At the PW91 level, Na2HgO2 in #139 (remark: doubtful) shows a harmonic mean of the directional hole effective masses of 1.943 m_e.